Computed values

## AgInSiSe$_4$ (I-4)
G0W0 with spin-orbit coupling results
calculated electronic band gap: 2.5 eV

## MgCdZn$_2$S$_4$ (I-42m)
the study of doping limits (r2SCAN+rVV10, against HSE06's band edges) results
n-type Fermi-level limit below E$_C$: 0.03 eV
E$_F$ − E$_V$ at the p-type doping limit: 0.03 eV

## Mg$_6$CdZnO$_8$ (P4/mmm)
DFT-r2SCAN results
shear modulus: 105 GPa
Young's modulus of elasticity: 261 GPa

## YTa$_3$O$_9$ (P2$_1$/m)
DFT-r2SCAN results
crystal density: 8.01 g/cc
energy above the convex hull of competing phases: 1 meV per atom
cohesive energy per atom: 7.43 eV per atom